Simulation summary

Q: What does MS2 give for Ge3LuPt in #107 (remark: doubtful: it includes the strain energy of another functional's geometry)?
A: The energy of formation is -0.49 eV per atom.

Task: estimate the AM05 result for Ag2AsNi2P in #99 (remark: doubtful: it includes the strain energy of another functional's geometry).
Answer: energy of formation -0.13 eV per atom

Q: What does PET-MAD-S 1.6 (machine-learned potential) give for Hg3S4Se2Zn3 in #156?
A: The energy of formation is -0.56 eV per atom.

Q: What does r²SCAN+SOC give for InGa2As2Sb in Cm?
A: The energy of formation is -0.30 eV per atom.